Simulation summary

formula	case	theory	remark	¹⁷O quadrupolar coupling constant C_Q [MHz]
amorphous InGaZnO4 of low density (5.24 g/cm³)	O atom (bonded to 1 In and 2 Zn; to 1 In, 2 Ga and 1 Zn without the defect; 2.81 Å from the defect) at an O vacancy (charge 0; the missing O was bonded to 2 In and 2 Zn; nearest metals In at 2.1 Å, In at 2.1 Å, Zn at 2.5 Å, Zn at 2.6 Å and Ga at 3.7 Å)	LAK on r2SCAN geometries	such values missed their lab check; a learned potential made the glass; includes a lasting rearrangement of the glass	4.01